Computed values

* BeCd3S4 (I-42m), (100) surface plane, 14.0-Å-thick slab: PBEsol electron affinity (EA) 5.40 eV
* ScSnO2 (R-3m), (11-20) surface plane, 6.4-Å-thick slab: r²SCAN electron affinity (EA) 3.58 eV
* Rb2LiCoCl6 (P-3m1), (11-20) surface, 6.8 Å film: r²SCAN electron affinity (EA) 4.50 eV
* B2PSb (R3m), (11-20) surface plane, 8.6-Å-thick slab: TM electron affinity (EA) 4.72 eV
* K2NaRhF6 (Fm-3m), (110) surface, 8.9 Å film: HISS electron affinity (EA) 2.32 eV
* InAl5As6 (C2), (100) surface, 18.3 Å film: r2SCAN+D4 electron affinity (EA) 4.21 eV
* CaSe2O5 (C2/c), (001) surface, 10.7 Å film: HISS electron affinity (EA) 2.28 eV
* TlAt (Fm-3m), (001) surface plane, 3.5-Å-thick slab: HLE17 electron affinity (EA) 3.13 eV